According to DFT (LDA), CaSnS2 [P4/mmm] (remark: without LO-TO splitting) has a top optical phonon of 236 cm-1.
According to PET-OMat-S (machine-learned potential), Zr2Co2Ag [Immm] (remark: without LO-TO splitting) has a top optical phonon of 264 cm-1.
At the EAM (force field) level, W5Ti3 [Pm] (remark: without LO-TO splitting) shows a top optical phonon of 387 cm-1.
According to PET-MAD-S 1.6 (machine-learned potential), HfAuIn [P4/nmm] (remark: without LO-TO splitting) has a top optical phonon of 156 cm-1.
At the HISS level, Sr3SSe2 [P-3m1] (ε_[1-100] = -0.5%, uniaxial) (remark: without LO-TO splitting) shows a top optical phonon of 241 cm-1.
According to DFT-r2SCAN, CoNiPd [Imm2] (remark: without LO-TO splitting) has a top optical phonon of 243 cm-1.
According to PET-OMat-S (machine-learned potential), Mg2CdP2 [P3m1] (remark: without LO-TO splitting) has a top optical phonon of 302 cm-1.
According to PET-OMAD-S (machine-learned potential), ZrNbRe2 [P4/mmm] (+1.12% shear deformation between [100] and [001]) (remark: without LO-TO splitting) has a top optical phonon of 264 cm-1.